Computed values

SiHI adsorbed on Si-terminated hexagonal MoSi2(10-11) by rev-vdW-DF2 (remark: the surface itself rearranges; some starts fell apart, so it may be short-lived) → adsorbate net charge from Bader charge analysis -0.10 e, ΔΦ_ads at an area of 1.07 nm² per adsorbate -0.22 eV, highest harmonic wavenumber of the adsorbate 2103 cm^-1
AlHCl adsorbed on Al/Ir-terminated IrAl(110) by rev-vdW-DF2 (remark: a bond is so stretched that an adsorbate may be little more than its pieces) → adsorbate net charge from Bader charge analysis 1.01 e, ΔΦ_ads at an area of 1.02 nm² per adsorbate 0.13 eV, highest harmonic wavenumber of the adsorbate 1969 cm^-1